Simulation summary

With r²SCAN, we obtain for HfNbSi2C4 (P3m1) (-0.75% (0001) biaxial strain) a unit cell dimension a of 3.248 Å, a unit cell dimension c of 10.99 Å, a volumetric mass density of 6.213 g/cm3, a ⟨d_NN⟩ of 1.967 Å, a shortest C–neighbor distance in the first coordination shell of 1.878 Å and a longest C bond length in the first coordination shell of 2.084 Å.
Calculations on AgMnInS3 (P1) with HSE yield a max. atomic spin moment m_s of 4.437 Bohr magnetons.